Crystal; System; Method; Remark; Result
slab model of the orthorhombic Pca21 ZrO2 (101) surface (free-standing, 8 cation layers); polar axis [001], H2O-covered surfaces (3 H2O/37 Å² each); r2SCAN+rVV10; "not checked against measurements; it may have no barrier to the lower form; only metastable"; "layer-averaged bond length for cation layer 1 (layer 1 at the positive polar face) 2.148 Å; layer-averaged bond length for cation layer 2 (layer 1 at the positive polar face) 2.137 Å; layer-averaged bond length for cation layer 3 (layer 1 at the positive polar face) 2.145 Å; layer-averaged bond length for cation layer 4 (layer 1 at the positive polar face) 2.136 Å; layer-averaged bond length for cation layer 5 (layer 1 at the positive polar face) 2.142 Å; layer-averaged bond length for cation layer 6 (layer 1 at the positive polar face) 2.134 Å"
a free-standing (111) film of 5 cation layers cut from monoclinic (P21/c) Hf0.5Zr0.5O2; Hf and Zr in alternate planes, with 3 NH3 taken up on each face per 49 Å² cell; r2SCAN+rVV10; "not checked against measurements; sensitive to the arrangement of H"; "mean nearest-neighbor cation–anion distance in cation layer 1 from the face with higher E_vac 2.143 Å; mean nearest-neighbor cation–anion distance in cation layer 2 from the face with higher E_vac 2.130 Å; mean nearest-neighbor cation–anion distance in cation layer 3 from the face with higher E_vac 2.132 Å; mean nearest-neighbor cation–anion distance in cation layer 4 from the face with higher E_vac 2.132 Å; mean nearest-neighbor cation–anion distance in cation layer 5 from the face with higher E_vac 2.138 Å"
free-standing (112) slab of tetragonal (P42/nmc) HfO2 with 4 cation layers; indices defined for lattice constants 3.6, 3.6, 5.2 Å, nothing adsorbed; r2SCAN+rVV10; "not checked against measurements; the film left that phase as it relaxed, and what it became depends on the search"; "⟨d_bond⟩ in cation layer 1 from the surface (both faces averaged) 2.095 Å; ⟨d_bond⟩ in cation layer 2 from the surface (both faces averaged) 2.114 Å"